According to PBEsol, HfCuSi2 (P4/nmm) (r2SCAN-optimized geometry) has a G/A (ballistic) across (001) of 0.404 ×10¹⁵ S/m², a G/A (ballistic) across (100) of 0.556 ×10¹⁵ S/m², a G/A (ballistic) across (110) of 0.511 ×10¹⁵ S/m², a G/A (ballistic) across (101) of 0.545 ×10¹⁵ S/m² and a G/A (ballistic) across (111) of 0.512 ×10¹⁵ S/m².

According to ωB97M-V//r2SCAN+rVV10, tricarbonyl(trimethylenemethane)ruthenium adsorbed on a full inhibitor layer of butyltrihydroxysilane (bound by Si(nBu)(OH)3 + H* → SiC4H11O2* + H2O; 2.8 per nm²), less one molecule per cell, on amorphous SiO2 with 4.1×10¹⁴ OH/cm² (surface cell area 1.45 nm²) (remark: not checked against measurements; one patch of a glass that a learned potential made; the slab has a lower form) has an energy of molecular adsorption, with negative values meaning bound of -0.71 eV.

At the r2SCAN level, an O atom (neighbours Ga at 1.82 Å (which has 4 O), Zn at 1.96 Å (4 O), In at 2.05 Å (5 O); 3.49 Å from the defect) at an O vacancy holding one H (charge +1; as H on metal; the missing O was bonded to 1 Ga and 2 Zn; nearest metals Ga at 1.7 Å, Zn at 1.8 Å, Zn at 2.4 Å, Zn at 3.3 Å and Zn at 3.4 Å) in low-density amorphous structure of InGaZnO4 at 5.53 grams per cubic centimetre (remark: such values missed their lab check; a learned potential made the glass; the sign means little, as η is near 1) shows a C_Q(¹⁷O) of 3.67 MHz and a quadrupole asymmetry parameter η of 0.90.

According to rev-vdW-DF2, the reaction CH* → C* + H* on Ru(10-15) (remark: this method missed its lab check) has an Ea from the adsorbed reactant of 0.87 eV.

According to r2SCAN with HSE06 band edges, an arsenic interstitial defect (As(i)) in CaF2 (Fm-3m) (growth conditions chosen to minimise the dopant's formation energy, As chemical potential 0 eV referenced to the element) (remark: a lower state may be missing; an unsure finite-size correction; not checked against measurements) has a formation energy in the +5 charge state with the Fermi level at the valence band maximum of -7.41 eV, a formation energy in the +4 charge state with the Fermi level at the valence band maximum of -8.13 eV and a formation energy in the +3 charge state with the Fermi level at the valence band maximum of -7.65 eV.

According to harmonic transition-state theory on optB88-vdW//rev-vdW-DF2, cyclo[CH(O)CHCHCHCH]* → CHCHCHCHCHO* on Co(0001) (remark: the same calculation in rev-vdW-DF2 missed its lab check on barriers) has a log10 of the forward rate constant in s⁻¹ at 200 °C of 8.4, a log10 of the forward rate constant in s⁻¹ at 300 °C of 9.2, a log10 of the forward rate constant in s⁻¹ at 400 °C of 9.7 and a log10 of the reverse rate coefficient in s⁻¹ at 300 °C of 6.5.

According to rev-vdW-DF2//r2SCAN+rVV10, RuCp2 adsorbed on amorphous HfO2 with 6.7 OH per nm² (coverage 0.84 per nm², intact) (remark: not checked against measurements; one small patch, and a learned potential made the glass) has an adsorption energy, negative when adsorption is favourable of -0.86 eV.

At the PBE0-D3(BJ)//ωB97X-D3(BJ) level, the gas-phase dissociation InF3(py) → InF3 + pyridine (py: pyridine) (remark: not checked against measurements) shows a BDE at 0 K of 1.57 eV.

According to binary-encounter-Bethe (BEB) theory on Hartree-Fock orbitals with an ωB97M-V threshold, gaseous SiEtF3 (name: ethyltrifluorosilane) (remark: not checked against measurements) has a maximum total electron ionization cross section σ_max of 9.79 Å² and an electron energy at which the ionization cross section peaks of 96 eV.

At the ωB97M-V/C-PCM//B3LYP-D4 level, H3PO4-mediated Si–O bond hydrolysis in Si(OH)F2–OSiH3 (SiO2 cluster model) in water (3 extra explicit H2O, [etchant] = 1 M, associative pathway) (remark: this method missed its lab check; the change with temperature is unreliable) shows a log10 k (Eyring, per bond, k in s⁻¹, 80 °C, 1 M etchant) of 0.9 and a log10 k (Eyring, per bond, k in s⁻¹, 160 °C, 1 M etchant) of 1.0.

At the r2SCAN+rVV10 level, aniline adsorbed on TiN(111), with a full layer of NH in the places of the next N (coverage 1.08 × 10¹⁴ cm⁻², molecular state) (remark: an idealized termination) shows a surface preparation energy (distortion to the adsorption geometry) of 0.04 eV, a ΔE_def of the adsorbate of 0.00 eV, an adsorbate-surface interaction energy relative to the deformed fragments of -0.64 eV and a non-local van der Waals contribution to the adsorption energy of -0.41 eV.

At the HSE06 on r2SCAN geometries level, an O atom (bonded to 2 Ga and 1 Zn at 1.78 to 2.00 Å) in amorphous oxide of Ga and Zn in the atomic ratio 1:5 (undefected host, quenched structure no. 1) (remark: such values missed their lab check; a learned potential made the glass) shows a C_Q(¹⁷O) of 5.33 MHz.

At the ωB97X-D3(BJ) level, gaseous BCl(NEt2)⁻ (singlet, anion of: chloro(diethylamido)boron) shows a zero-point energy correction of 3.888 eV.

According to one-shot HSE06 on r2SCAN+rVV10 orbitals and geometries, a substrate-free Hf0.5Zr0.5O2 film with a thickness of 4 cation layers, cut parallel to the (011) plane of the polar Pca21 crystal (c-axis polarization, plane-by-plane Hf/Zr alternation, 1 extra F⁻ on the + surface and as many F in place of O on the − surface per 37 Å² cell) (remark: this method missed its lab check; the k-mesh can miss a band edge) has a bulk-referenced IP on the positive side of the polarization of 9.31 eV and an ionization energy from the bulk VBM at the negative polar surface of 7.44 eV.

At the HSE06-D3(BJ)//r2SCAN+rVV10 level, the reaction SiH2Cl2(g) → SiHCl2* + H* (dissociative adsorption; SiHCl2 goes to the Ge atom and H to the Si atom) at the two atoms of one dimer (bare Si and bare Ge) on clean 2×1 surface of pseudomorphic Si0.75Ge0.25(001) with the Si in-plane lattice parameter (in-plane strain −1.0%) (2.36 nm² supercell) (remark: r2SCAN+rVV10 missed its lab check on barriers; one random arrangement of the alloy) shows an Ea from the adsorbed state of 0.49 eV, an energy of the transition state above the separated reactants of -0.15 eV, a ΔE‡_rev of 2.10 eV and an Ea,overall (largest energy increase from any state to a later one) of 0.49 eV.

At the transition-state theory on ωB97M-V//r2SCAN+rVV10 level, the reaction [C2H5O]* + Hf(NMe2)4 → NMe2* + [C2H5O]Hf(NMe2)3 (Hf(NMe2)4 = tetrakis(dimethylamido)hafnium) at a full inhibitor layer of ethanol (bound by EtOH + OH* → C2H5O* + H2O; 5.4 per nm²) on amorphous Al2O3 with 7.2×10¹⁴ OH/cm² (1.11 nm² supercell, gas pressure 10 Pa) (remark: not checked against measurements; in the adsorbed product the ligand only bridges to the surface; one patch of a glass that a learned potential made; the separated products may be too high; the slab has a lower form; with estimated vibrations) shows an Ea,des of the gaseous product at 250 °C (Arrhenius) of 1.34 eV and a log10[k_des(product) (s⁻¹)] at 250 °C of 8.6.